Simulation summary

HSE06 hybrid DFT predicts that AlAuY4Zn2 in R-3m, no. 166 has a DOS near EF (about ±0.2 eV) of 0.470 states/eV per atom.